[r²SCAN+U] KCe2NbO6 (C2/m): magnetic moment = 0.00 μB per atom
[DFT-r2SCAN] Co2RhGa3 (P4/mmm): interband ε2 (3 eV) = 12, interband ε2 (5 eV) = 7.5